Simulation summary

Within PBE, TiSiC₂ (112̄0) (#156) (film thickness 6.4 Å) is found to have a surface energy of 1.9 J/m2.